Calculated properties

DFT-r2SCAN predicts that the bound O–vacancy pair, with the vacancy on the Zr site, in ZrSi2 (zirconium disilicide) [Cmcm] (O at a site neighboring 2 Si) (remark: rough, from a coarse k-mesh) has a relaxation volume of -1.5 Å³.
LAK on r²SCAN geometries predicts that an O atom (bonded to 4 In; 1.82 Å from the defect) at an O vacancy holding two H (charge +2; as one H on metal and a hydroxyl; the missing O was bonded to 3 In; nearest metals In at 2.2 Å, In at 2.3 Å, In at 2.4 Å, In at 3.2 Å and In at 3.2 Å) in amorphous-phase In2O3 (remark: such values missed their lab check; a learned potential made the glass) has a quadrupole coupling C_Q of ¹⁷O of -2.83 MHz.
HSE06 + transition-state theory with r²SCAN prefactors gives H at an interstitial site in amorphous In-Zn oxide (In:Zn = 5:1 at. ratio) (model 4 (174 atoms/cell)) (remark: a learned potential made the glass; the activation energy is too high, to judge by measurements) a log10 of the defect's diffusivity in cm²/s (charge +1, at 100 °C) of -18.5, a log10 of the defect's diffusivity in cm²/s (charge +1, at 200 °C) of -15.1 and a log10 of the defect's diffusivity in cm²/s (charge +1, at 300 °C) of -12.8.
HSE06 on r²SCAN+rVV10 geometries predicts that Eu-substituted Pbca Hf0.5Zr0.5O2 (antipolar orthorhombic), Eu/(all cations) = 12.5%, compensating O vacancy site fraction = 3.12% (stress-free, Hf14Zr14Eu4O62 SQS supercell, one configuration) (remark: not checked against measurements; 4f levels left out) has a theoretical band gap (counting any defect levels) of 5.27 eV.
G0W0@ωB97X-D3(BJ)//ωB97X-D3(BJ) predicts that gaseous SiF(OMe) (name: fluoro(methoxo)silicon) has a binding energy of occupied level 7 (counted from the highest, with levels of like energy grouped) of 16.4 eV, a binding energy of occupied level 8 (counted from the highest, with levels of like energy grouped) of 17.1 eV and a binding energy of occupied level 9 (counted from the highest, with levels of like energy grouped) of 18.5 eV.
r²SCAN+rVV10 gives the reaction O-TaCl4* + H2O → O-TaCl3(OH)* + HCl (co-reactant's ligand exchange; following O-H* + TaCl5 → O-TaCl4* + HCl; the grafted Ta is bonded to one O and two OH of the surface) on hydroxylated α-Al2O3(0001) surface bearing 15.3 bridging OH per nm² (simulation box cross-sectional area: 1.37 nm2) a zero-point correction to the activation barrier (from the adsorbed state) of -0.01 eV, a zero-point correction to the transition-state energy (relative to the separated reactants) of 0.09 eV, a zero-point correction to the adsorption energy before reaction of 0.09 eV and a zero-point correction to the reaction energy (from the separated reactants to the separated products) of -0.06 eV.
TASK predicts that a V_Si defect in the near-interface region of SiO2-on-Si0.75Ge0.25(110) with Si0.75Ge0.25 pseudomorphically strained to Si (8.7 Å from interface 1 on the Si0.75Ge0.25 side, at a site with 3 Ge and 1 Si nearest neighbours) (remark: one site in one model; shallow levels aren't counted) has a stable charge with the Fermi level at the VBM of Si0.75Ge0.25 of 0.00 e and a stable charge with the Fermi level at the CBM of Si0.75Ge0.25 of -2 e.
LAK on r²SCAN geometries gives a Ga atom (bonded to 4 O; to 5 O without the defect; 3.33 Å from the defect) at interstitial H (charge +1; as a hydroxyl; nearest metals Ga at 2.4 Å, Ga at 2.5 Å, Ga at 2.5 Å, Zn at 3.0 Å and Ga at 3.1 Å) in amorphous gallium zinc oxide with an atomic Ga:Zn ratio of 5:1 (remark: such values missed their lab check; a learned potential made the glass) a quadrupole coupling C_Q of ⁷¹Ga of 8.6 MHz.